Relaxed structures from a DFT study of Mg on Ga's site near the interface of amorphous Al2O3 on amorphous InGa3Zn2O8

They can include metastable forms and reference structures, such as a clean host or a free molecule. Learned potentials proposed many of the starting structures, and made any amorphous part.

A periodic cell (Al52Ga29In10MgO158Zn20, charge +1), relaxed in HSE06:
270
Lattice="11 0 0 0 11 0 0 0 25.3497" pbc="T T T"
Ga 8.375 3.927 0.219
O 7.877 9.37 0.221
O 0.28 9.902 0.281
In 2.528 3.895 0.407
Zn 7.566 0.32 0.717
Zn 3.587 0.678 0.684
O 5.598 7.176 0.657
Ga 9.588 9.083 0.929
Ga 5.539 5.229 0.953
Ga 3.433 7.326 0.993
O 3.683 5.46 1.129
O 8.949 5.484 1.132
O 5.794 3.193 1.203
In 10.978 6.187 1.233
O 1.514 7.715 1.18
O 8.991 2.847 1.591
O 0.346 0.992 1.746
O 2.968 2.303 1.673
Zn 10.939 2.879 1.661
O 3.281 10.115 1.752
Zn 1.435 9.696 1.898
O 8.984 10.543 2.143
O 6.285 0.355 2.189
O 0.744 4.485 2.339
O 9.872 7.792 2.321
Ga 6.043 2.096 2.617
O 5.982 5.524 2.784
Zn 8.297 6.404 2.756
O 3.937 7.806 2.756
Ga 10.287 0.385 3.144
O 7.24 8.002 3.057
Zn 8.695 3.648 3.277
Ga 5.615 7.296 3.343
Ga 2.816 2.019 3.456
Ga 3.846 9.885 3.464
In 7.286 10.004 3.464
O 0.368 9.835 3.597
O 7.277 2.445 3.94
O 4.644 2.54 3.851
Zn 4.762 4.573 3.892
O 0.942 6.733 3.884
Ga 10.697 8.079 3.959
O 2.856 0.36 4.144
Ga 1.251 4.83 4.079
O 9.99 1.837 4.292
O 8.687 5.227 4.291
Zn 2.786 7.147 4.286
O 5.421 9.737 4.378
O 1.758 2.975 4.568
O 3.106 5.228 4.686
O 8.614 10.665 4.947
O 2.965 8.915 5.015
Zn 1.596 10.327 5.129
Ga 8.284 1.505 5.218
O 5.173 7.217 5.169
Ga 5.455 2.442 5.562
O 5.879 4.251 5.614
O 9.997 8 5.622
O 0.498 4.702 5.816
Zn 10.675 2.913 5.87
Ga 4.622 8.846 5.97
O 6.618 1.142 6.105
In 7.785 4.949 6.173
Zn 4.763 5.85 6.395
O 8.724 2.852 6.505
In 2.413 3.861 6.517
Zn 10.71 6.331 6.593
O 4.018 2.447 6.728
In 9.081 9.551 6.697
O 0.553 10.284 6.697
O 4.528 10.434 6.981
O 7.06 9.155 7.218
Ga 6.297 10.811 7.392
O 0.933 2.492 7.452
O 9.133 5.712 7.466
O 1.3 7.054 7.467
O 6.273 5.984 7.649
O 3.606 5.092 7.736
Zn 1.442 0.604 7.771
O 4.208 8.031 7.773
Ga 0.82 8.743 7.788
O 8.81 0.249 8.081
Ga 4.402 1.908 8.434
In 8.022 2.226 8.496
O 10.068 8.809 8.452
Ga 3.836 9.776 8.65
O 6.101 1.188 8.683
Zn 2.84 6.71 8.711
In 6.154 7.816 8.783
O 3.117 0.715 8.859
Ga 5.374 4.823 8.943
O 2.017 9.496 8.909
O 7.081 4.017 9.065
Ga 0.34 2.755 9.222
Zn 8.726 5.162 9.264
O 9.617 3.225 9.551
O 4.437 3.288 9.635
O 5.471 9.71 9.594
O 0.234 0.877 9.661
Ga 9.572 10.949 9.774
O 1.567 3.947 9.9
Ga 9.456 7.917 9.941
O 4.824 6.298 9.955
O 7.744 7.276 9.982
Zn 1.9 0.036 10.348
O 10.035 6.238 10.36
Zn 6.249 0.27 10.538
O 8.197 1.018 10.559
O 2.069 6.905 10.619
Ga 3.062 3.329 10.855
O 9.812 9.495 10.953
In 0.693 5.42 11.213
O 2.981 9.796 11.309
O 2.404 1.724 11.5
In 9.153 2.54 11.707
Ga 4.466 6.304 11.773
Zn 7.84 6.347 11.867
Ga 2.221 8.268 11.875
O 5.286 1.054 12.017
O 10.871 3.625 12.1
O 3.594 4.619 12.064
O 8.168 4.447 12.176
Zn 3.692 0.137 12.501
O 6.07 6.836 12.464
O 10.339 1.03 12.793
Ga 1.107 1.473 12.834
Ga 9.909 9.105 12.81
O 3.533 7.465 12.943
O 8.564 7.876 12.898
O 0.675 8.337 12.99
O 0.698 5.654 13.311
O 2.026 0.028 13.537
Ga 6.289 1.522 13.476
Mg 6.762 8.437 13.546
O 8.113 2.053 13.651
O 6.062 3.464 13.666
Zn 4.244 4.055 13.77
O 6.603 10.44 13.841
Al 7.812 4.005 13.884
Al 0.148 4.083 13.867
O 1.359 2.794 14.019
Al 0.753 7.079 14.281
O 9.732 10.026 14.407
Ga 9.474 0.931 14.593
O 9.533 4.04 14.615
O 7.494 5.565 14.812
Al 3.808 7.495 14.771
O 4.237 5.684 14.972
O 5.749 7.643 15.123
O 3.414 9.28 15.107
Al 2.062 10.459 15.176
O 5.57 1.421 15.273
O 2.151 6.828 15.268
O 10.361 7.288 15.311
O 3.321 3.433 15.518
Al 6.527 10.933 15.501
Al 5.886 5.84 15.629
Al 8.794 6.489 15.697
Al 1.52 2.523 15.809
Al 2.58 5.14 15.834
O 10.584 1.924 15.879
O 0.855 4.306 15.857
Al 9.973 9.001 15.89
O 8.171 0.361 16.018
O 0.701 9.659 16.046
O 2.33 0.959 16.058
O 8.296 8.222 16.055
Al 4.825 2.746 16.224
Al 9.878 3.588 16.387
O 5.848 4.177 16.508
O 5.774 9.803 16.576
Al 6.628 8.211 16.733
Al 4.111 9.324 16.745
O 9.077 5.218 16.942
O 8.176 2.912 16.967
O 4.137 7.633 17.087
O 6.776 6.39 17.184
Al 7.392 4.471 17.347
Al 8.094 1.265 17.529
O 2.647 5.306 17.592
O 2.96 10.197 17.637
O 4.375 1.996 17.715
O 1.637 2.582 17.772
Al 1.198 9.63 17.778
Al 2.773 1.035 17.918
O 10.434 3.499 18.201
Al 2.936 6.968 18.156
O 10.293 9.135 18.156
O 6.638 0.655 18.335
Al 1.29 4.344 18.34
O 1.488 7.966 18.251
O 9.475 0.863 18.547
Al 0.042 1.828 18.545
O 6.958 8.552 18.465
O 1.004 0.227 18.59
O 0.232 5.747 18.644
Al 7.354 6.852 18.931
Al 9.562 5.073 18.959
Al 10.843 7.462 18.96
O 7.609 4.8 19.083
O 9.101 6.879 19.109
Al 5.224 1.579 19.23
Al 6.486 10.087 19.356
Al 9.564 10.273 19.365
O 3.49 0.933 19.682
O 4.847 9.359 19.683
O 3.561 6.796 19.784
O 1.993 4.249 20.07
O 6.069 6.456 20.099
O 6.061 2.926 20.15
O 8.055 10.086 20.233
O 0.589 1.911 20.258
Al 1.099 0.162 20.48
Al 6.256 4.711 20.521
O 5.813 0.475 20.624
Al 4.99 7.818 20.633
O 2.213 9.746 20.606
O 9.87 4.699 20.687
O 0.278 7.503 20.695
Al 3.889 10.487 20.688
Al 3.043 5.493 20.817
O 10.549 10.334 20.789
Al 1.42 3.039 21.252
O 4.466 4.613 21.407
Al 6.668 1.823 21.488
Al 0.127 5.808 21.543
Al 1.828 8.174 21.548
O 6.346 8.589 21.627
O 1.886 6.273 21.898
O 3.691 8.193 21.893
Al 7.713 9.595 21.901
O 8.343 2.352 21.974
O 7.278 4.885 22.035
Al 8.95 4.202 22.145
O 1.113 0.412 22.276
O 2.788 2.451 22.264
O 0.533 4.007 22.393
O 4.016 10.933 22.492
Al 10.728 10.195 22.602
Al 4.233 3.389 22.666
O 9.197 9.068 22.719
O 7.203 0.114 22.848
O 9.877 6.039 22.776
O 5.715 2.445 22.853
O 0.913 8.838 23.043
Al 2.58 0.826 23.051
Al 6.675 5.776 23.447
O 5.106 6.426 23.398
Al 8.54 1.379 23.47
Al 9.342 7.485 23.547
Al 4.304 7.945 23.499
Al 5.476 10.838 23.529
O 10.037 0.488 23.874
O 9.333 3.76 23.932
O 7.669 7.126 24.028
Al 0.098 3.972 24.064
O 5.487 9.166 24.13
O 4.122 3.503 24.421
O 2.971 8.033 24.642
O 2.157 0.552 24.7
Al 5.77 2.598 24.776
O 6.701 4.593 24.826
Al 1.134 8.401 24.788
O 5.169 0.876 24.912
O 7.587 1.915 24.869
O 0.977 5.156 25.008
O 10.352 7.712 24.987
O 0.573 2.599 25.068
Al 6.67 8.204 25.057
Al 0.45 0.757 25.23

A periodic cell (Al104Ga59In20MgO316Zn40, net moment 1 μB), relaxed in HSE06:
540
Lattice="11 11 0 -11 11 0 0 0 25.3497" pbc="T T T"
Ga -2.631 3.944 0.224
O -3.137 9.361 0.223
O 7.862 9.363 0.218
Ga -2.633 14.939 0.221
O 0.271 9.901 0.277
O 0.273 20.9 0.271
In 2.528 3.894 0.4
In 2.525 14.902 0.406
O -5.39 7.197 0.714
O 5.611 7.192 0.707
Zn -3.467 11.303 0.697
Zn 7.528 11.304 0.698
Zn -7.414 11.679 0.669
Zn 3.579 11.687 0.667
Ga -1.422 9.081 0.927
Ga -5.462 16.238 0.938
Ga 5.537 16.243 0.949
Ga -1.422 20.083 0.919
Ga 3.436 7.332 0.973
Ga 3.437 18.339 0.981
O 3.682 5.465 1.113
O -2.054 16.49 1.145
O 3.681 16.471 1.118
O -2.057 5.496 1.15
In -0.027 6.191 1.234
O 1.509 7.716 1.171
O -5.212 14.18 1.194
O 5.783 14.187 1.198
In -0.026 17.191 1.225
O 1.509 18.717 1.168
O -2.02 2.864 1.598
O -2.029 13.858 1.599
O 0.335 0.992 1.733
Zn -0.072 2.88 1.657
O -7.726 10.126 1.75
O 3.274 10.126 1.738
O 0.333 11.994 1.731
O -8.034 13.302 1.67
O 2.962 13.307 1.671
Zn -0.079 13.881 1.652
Zn -9.568 9.693 1.884
Zn 1.433 9.69 1.885
O -2.026 10.537 2.145
O 8.975 10.539 2.139
O -4.723 11.347 2.189
O 6.28 11.355 2.195
O 0.734 4.485 2.342
O -1.126 7.798 2.331
O 0.741 15.482 2.328
O -1.127 18.797 2.316
Ga -4.958 13.091 2.609
Ga 6.043 13.101 2.616
O 3.929 7.819 2.738
O -5.019 5.518 2.786
Zn -2.701 6.412 2.778
O -7.078 7.821 2.753
O -5.014 16.51 2.774
Zn -2.694 17.409 2.772
O -3.756 7.999 3.114
O 7.248 7.999 3.094
Ga -0.714 11.383 3.129
Ga 10.281 11.386 3.131
Zn -2.315 3.671 3.282
Ga -5.396 7.295 3.319
Ga 5.612 7.289 3.297
Zn -2.33 14.661 3.283
Ga 3.847 9.885 3.446
Ga -7.161 9.881 3.462
In -3.721 10.007 3.474
In 7.288 10.006 3.469
Ga -8.177 13.017 3.453
Ga 2.82 13.024 3.455
O 0.373 9.842 3.592
O 0.368 20.841 3.587
O 0.95 6.735 3.892
O -3.728 13.427 3.945
O -6.349 13.539 3.852
O 4.648 13.548 3.856
O 7.278 13.45 3.939
Zn -6.224 15.575 3.9
Zn 4.772 15.583 3.913
O 0.947 17.736 3.875
Ga -0.289 8.084 3.965
Ga -0.296 19.082 3.952
Ga 1.259 4.825 4.075
O -8.143 11.36 4.144
O 2.867 11.362 4.136
Ga 1.252 15.827 4.066
O -1.003 1.837 4.282
O -2.315 5.236 4.315
Zn 2.81 7.134 4.278
O -1.003 12.824 4.287
O -2.315 16.228 4.307
Zn 2.797 18.14 4.299
O -5.59 9.751 4.39
O 5.417 9.75 4.373
O 1.756 2.959 4.568
O 1.748 13.961 4.569
O 3.102 5.208 4.656
O 3.093 16.211 4.663
O -8.055 8.921 5.021
O 2.957 8.914 5.002
O -2.387 10.655 4.962
O 8.617 10.674 4.952
O -5.881 7.214 5.146
O 5.133 7.208 5.127
Zn -9.416 10.338 5.121
Zn 1.603 10.332 5.114
Ga -2.697 12.5 5.219
Ga 8.294 12.517 5.213
O -0.95 8.025 5.648
Ga -5.514 13.446 5.553
Ga 5.464 13.453 5.564
O -5.091 15.253 5.614
O 5.894 15.258 5.63
O -0.991 19.011 5.616
O 0.524 4.699 5.819
O 0.508 15.707 5.804
Zn -0.306 2.91 5.864
Ga 4.618 8.842 5.942
Zn -0.31 13.921 5.86
Ga -6.401 8.841 5.971
O -4.361 12.144 6.122
O 6.627 12.152 6.106
In -3.201 4.966 6.219
In -3.19 15.966 6.214
Zn 4.819 5.852 6.402
Zn 4.8 16.867 6.427
O -2.253 2.846 6.507
In 2.441 3.85 6.505
O -2.25 13.842 6.503
In 2.428 14.883 6.506
Zn -0.256 6.328 6.596
Zn -0.269 17.342 6.586
In -1.901 9.554 6.714
In 9.115 9.572 6.704
O 0.612 10.297 6.717
O -6.949 13.437 6.727
O 4.021 13.442 6.728
O 0.555 21.285 6.7
O -6.461 10.425 6.995
O 4.531 10.427 6.97
O 7.087 9.176 7.215
O -3.909 9.156 7.252
O 0.957 2.471 7.438
Ga -4.693 10.802 7.387
Ga 6.297 10.817 7.375
O -1.82 5.719 7.472
O 1.304 7.062 7.52
O 0.949 13.504 7.455
O -1.813 16.702 7.484
O 1.329 18.056 7.46
O 3.63 5.081 7.719
O -4.7 6.008 7.664
Zn 1.49 11.643 7.743
O 3.614 16.089 7.737
O -4.683 17.007 7.65
O -6.784 8.033 7.79
O 4.231 8.032 7.752
Ga 0.854 8.765 7.806
Zn -9.526 11.587 7.784
Ga 0.842 19.738 7.784
O -2.147 11.248 8.087
O 8.851 11.252 8.106
Ga -6.56 12.906 8.435
Ga 4.415 12.919 8.438
O -0.91 19.773 8.437
O -0.891 8.866 8.496
In -2.956 13.2 8.492
In 8.035 13.22 8.505
Zn 2.895 6.706 8.64
Ga 3.858 9.768 8.641
Ga -7.141 9.767 8.671
O -4.879 12.154 8.701
O 6.104 12.174 8.684
Zn 2.854 17.688 8.709
In -4.823 7.804 8.803
In 6.187 7.829 8.755
O -8.973 9.523 8.899
O -7.852 11.725 8.88
O 3.13 11.71 8.851
Ga -5.542 15.821 8.941
O 2.06 9.444 8.966
O -3.876 14.975 9.05
Ga 5.439 15.823 8.954
O -3.883 3.993 9.063
Ga 0.357 2.753 9.201
Ga 0.373 13.744 9.235
Zn -2.221 5.148 9.254
Zn -2.22 16.105 9.252
O -1.353 3.232 9.546
O -1.349 14.212 9.55
O -5.515 9.684 9.633
O 5.47 9.705 9.605
O -6.52 14.29 9.64
O 4.46 14.294 9.641
O 0.259 0.888 9.678
O 0.256 11.865 9.684
O 1.598 3.949 9.846
Ga -1.406 10.934 9.792
Ga 9.586 10.984 9.815
Ga -1.491 7.903 9.942
O 1.594 14.961 9.878
Ga -1.535 18.933 9.935
O -6.139 6.284 9.983
O 4.887 6.292 9.952
O -3.191 7.241 9.974
O -3.27 18.377 10.04
Zn 1.927 11.031 10.344
O -0.846 6.254 10.351
Zn -9.082 11.032 10.362
O -0.999 17.243 10.411
Zn -4.702 11.237 10.565
Zn 6.246 11.281 10.55
O -2.779 12.012 10.564
O 8.203 12.041 10.575
O 2.068 17.898 10.63
Ga 3.064 3.29 10.806
O 2.294 6.858 10.757
Ga 3.08 14.351 10.853
O -1.223 9.473 11.005
O -1.149 20.507 10.954
In 0.761 5.376 11.231
In 0.689 16.399 11.21
O -8.011 9.779 11.32
O 2.987 9.82 11.361
O -8.562 12.71 11.506
O 2.415 12.745 11.498
Ga 4.126 6.336 11.639
In -1.833 2.597 11.711
In -1.848 13.598 11.694
Zn -3.16 6.279 11.786
Ga 4.454 17.333 11.79
Zn -3.02 17.354 11.823
Ga 2.208 19.261 11.893
O 3.48 4.6 12.045
Ga 2.206 8.338 11.978
O 5.285 12.067 12.035
O -0.021 3.561 12.087
O -5.675 12.005 12.068
O -0.029 14.545 12.084
O -2.816 15.46 12.14
O 3.597 15.639 12.076
O -2.815 4.428 12.177
O 5.969 6.854 12.311
O -4.913 6.9 12.428
Zn -7.304 11.111 12.53
Zn 3.659 11.213 12.527
O -0.671 1.038 12.794
Ga 1.094 1.514 12.813
O -0.714 12.053 12.818
Ga 1.059 12.539 12.796
Ga -1.096 20.125 12.82
Ga -1.154 9.102 12.862
O -2.458 18.909 12.884
O 3.5 7.48 13.019
O -2.497 7.832 12.98
O 0.623 8.32 13.005
O 3.513 18.461 12.972
O 0.662 19.338 13.002
O 0.698 5.645 13.322
O 0.629 16.659 13.304
Ga -4.811 12.85 13.412
O -8.993 11.045 13.524
O 1.965 11.062 13.522
Ga 6.279 12.564 13.499
Ga -4.254 8.233 13.559
Mg 6.804 8.515 13.58
O -2.97 13.101 13.611
O 8.108 13.061 13.67
O 6.043 14.472 13.72
O -5.009 14.659 13.672
Zn 4.121 4.13 13.772
O -4.429 10.027 13.795
O 6.618 10.465 13.849
Al -3.177 15.084 13.826
Zn 4.238 15.059 13.784
Al -3.198 4.014 13.862
Al 0.153 4.063 13.856
Al 0.149 15.066 13.858
O 1.372 2.788 14.047
O 1.372 13.792 14.04
Al 0.739 7.062 14.303
Al 0.713 18.075 14.286
O -1.28 10.021 14.446
O 9.72 10.033 14.42
O -1.458 4.044 14.616
Ga -1.549 11.943 14.583
Ga 9.465 11.939 14.591
O -1.476 15.019 14.591
O -3.514 5.564 14.819
Al -7.238 7.491 14.813
Al 3.79 7.513 14.847
O -3.502 16.628 14.75
O 4.212 5.698 15.01
O 4.232 16.693 14.998
O -5.207 7.613 15.111
O 5.747 7.63 15.065
O -7.592 9.291 15.098
O 3.395 9.315 15.111
O -5.47 12.358 15.122
Al -8.95 10.47 15.161
Al 2.037 10.486 15.159
O 2.125 6.828 15.304
O -0.647 7.279 15.329
Al -4.511 10.84 15.327
O 5.554 12.409 15.294
O 2.116 17.806 15.261
O -0.662 18.305 15.332
O 3.323 3.433 15.52
Al 6.529 10.943 15.511
O 3.317 14.437 15.533
Al -5.111 16.817 15.599
Al -5.117 5.804 15.662
Al -2.209 6.476 15.714
Al -2.23 17.513 15.708
Al 1.511 2.518 15.824
Al 1.515 13.524 15.817
Al 2.561 16.129 15.84
O -0.417 1.922 15.888
O 0.861 4.304 15.884
Al 2.564 5.139 15.866
Al -1.015 8.99 15.943
O -2.92 11.382 15.911
O -0.44 12.914 15.873
O 0.839 15.303 15.855
Al -1.042 20.023 15.925
O 0.709 9.659 16.043
O 8.172 11.356 16.033
O -2.734 19.24 16.046
O 0.701 20.668 16.034
O -2.693 8.209 16.086
O -8.666 11.96 16.053
O 2.324 11.964 16.064
Al -6.168 13.709 16.167
Al 4.818 13.741 16.235
Al -1.128 3.582 16.389
Al -1.146 14.576 16.372
O -5.224 9.799 16.531
O -5.134 15.14 16.459
O 5.84 15.167 16.547
O 5.763 9.793 16.553
Al 6.599 8.203 16.722
Al -6.888 9.341 16.742
Al -4.352 8.222 16.751
Al 4.095 9.363 16.751
O -1.94 5.204 16.949
O -1.961 16.199 16.907
O -2.829 2.902 16.979
O -6.899 7.629 17.013
O 4.106 7.652 17.031
O -2.842 13.884 16.958
O -4.243 6.394 17.195
O -4.252 17.379 17.153
Al -3.621 15.437 17.346
Al -3.611 4.452 17.374
Al -2.95 12.222 17.474
Al 8.082 12.258 17.544
O 2.659 5.308 17.613
O -8.047 10.197 17.631
O 2.639 16.307 17.59
O 2.952 10.212 17.66
O -6.594 12.957 17.663
O 4.359 12.997 17.729
O 1.646 2.581 17.776
Al 1.202 9.636 17.775
O 1.617 13.587 17.769
Al 1.197 20.636 17.764
Al -8.221 12.032 17.908
Al 2.758 12.043 17.93
O -0.722 9.133 18.113
Al 2.925 17.973 18.14
O -0.729 20.143 18.111
O -0.567 3.495 18.202
Al 2.934 6.98 18.153
O 1.483 7.973 18.243
O -0.596 14.495 18.187
O 1.476 18.97 18.226
Al 1.281 4.351 18.343
O -4.369 11.625 18.335
O 6.619 11.642 18.331
Al 1.272 15.351 18.338
Al 0.041 1.829 18.543
O 6.924 8.535 18.455
O -4.056 8.551 18.477
O -1.544 11.836 18.476
O 9.472 11.868 18.549
Al 0.012 12.827 18.527
O 0.221 5.751 18.607
O -10.005 11.226 18.582
O 0.983 11.233 18.579
O 0.209 16.748 18.593
Al -3.652 6.849 18.946
Al -1.449 16.078 18.942
Al -3.663 17.842 18.919
Al -0.165 18.456 18.948
Al -1.436 5.082 18.959
Al -0.157 7.456 18.966
O -3.393 4.801 19.098
O -1.908 6.884 19.1
O -3.404 15.799 19.068
O -1.917 17.88 19.065
Al -5.765 12.562 19.209
Al 5.212 12.569 19.241
Al -1.444 10.273 19.34
Al -4.527 10.072 19.396
Al 6.468 10.069 19.373
Al 9.559 10.273 19.35
O -6.188 9.368 19.638
O 4.814 9.368 19.646
O -7.501 11.941 19.658
O 3.469 11.934 19.697
O 3.553 6.806 19.777
O 3.547 17.802 19.764
O 1.979 4.261 20.072
O 6.053 6.448 20.085
O -4.948 6.453 20.098
O -4.941 13.921 20.131
O 6.055 13.925 20.147
O 1.973 15.259 20.064
O -2.935 10.104 20.223
O 8.055 10.086 20.211
O 0.565 12.918 20.24
O 0.59 1.912 20.253
Al -9.917 11.162 20.477
Al 1.086 11.171 20.468
Al -4.762 15.71 20.52
Al 6.238 15.713 20.53
Al -6.005 7.845 20.622
Al 5.002 7.843 20.626
O 2.182 9.745 20.591
O -8.804 9.753 20.591
O -5.189 11.475 20.624
O 5.814 11.476 20.627
O -1.122 4.71 20.683
O 0.275 7.51 20.686
Al -7.128 10.48 20.667
Al 3.858 10.462 20.682
O -1.135 15.719 20.667
O 0.271 18.514 20.668
Al 3.035 5.507 20.823
O -0.463 10.346 20.768
Al 3.029 16.506 20.816
O -0.463 21.339 20.777
Al 1.408 3.049 21.249
Al 1.395 14.047 21.241
O 4.459 4.606 21.391
O 4.454 15.612 21.394
Al 0.136 5.838 21.534
Al 1.815 8.159 21.532
Al -4.333 12.829 21.478
Al 6.665 12.827 21.489
Al 0.125 16.844 21.517
Al 1.814 19.159 21.524
O -4.66 8.618 21.583
O 6.342 8.599 21.597
O 1.893 6.263 21.926
O -7.32 8.199 21.873
O 3.683 8.219 21.874
Al -3.295 9.586 21.882
Al 7.698 9.584 21.877
O 1.88 17.26 21.914
O -3.727 4.889 22.037
O -2.659 13.357 21.975
O 8.339 13.358 21.982
O -3.727 15.887 22.028
Al -2.041 4.227 22.149
Al -2.037 15.229 22.143
O -9.9 11.409 22.273
O 1.1 11.42 22.263
O -8.221 13.452 22.255
O 2.768 13.465 22.258
O 0.512 3.995 22.398
O 0.487 14.989 22.385
O -6.995 10.936 22.474
O 4.001 10.94 22.482
Al -0.28 10.19 22.58
Al -0.283 21.186 22.589
O -1.81 9.066 22.709
Al -6.775 14.39 22.657
Al 4.22 14.397 22.661
O -1.816 20.068 22.709
O -1.127 6.044 22.769
O -3.801 11.107 22.845
O 7.195 11.109 22.842
O -5.288 13.454 22.843
O 5.706 13.458 22.849
O -1.134 17.046 22.756
O 0.904 8.842 23.035
Al -8.428 11.825 23.039
Al 2.568 11.835 23.036
O 0.903 19.834 23.031
Al -4.346 5.778 23.445
O -5.913 6.41 23.434
O 5.085 6.411 23.424
Al -4.348 16.777 23.436
Al -1.67 7.486 23.541
Al -6.708 7.926 23.474
Al 4.293 7.929 23.473
Al -5.532 10.816 23.508
Al 5.464 10.819 23.514
Al -2.474 12.365 23.458
Al 8.525 12.366 23.464
Al -1.674 18.486 23.536
O -1.676 3.784 23.944
O -0.97 11.483 23.864
O 10.029 11.483 23.869
O -1.68 14.787 23.941
O -3.341 7.123 24.027
O -3.342 18.119 24.027
Al 0.089 3.975 24.067
O -5.535 9.155 24.13
O 5.463 9.158 24.134
Al 0.086 14.973 24.061
O -6.887 14.485 24.415
O 4.108 14.489 24.42
O -8.036 8.037 24.631
O 2.962 8.033 24.628
O -8.849 11.556 24.691
O 2.146 11.56 24.687
O -4.303 4.598 24.834
Al 1.126 8.4 24.775
Al -5.233 13.589 24.765
Al 5.764 13.593 24.77
O -4.305 15.594 24.826
Al 1.128 19.398 24.772
O -5.829 11.862 24.896
O 5.17 11.865 24.901
O -3.416 12.906 24.863
O 7.581 12.908 24.866
O 0.97 5.153 25.015
O -0.66 7.712 24.985
Al 6.65 8.196 25.049
O 0.97 16.154 25.002
O -0.659 18.711 24.977
O 0.564 2.599 25.066
Al -4.351 8.197 25.051
O 0.555 13.599 25.064
Al 0.44 0.756 25.216
Al 0.437 11.757 25.215
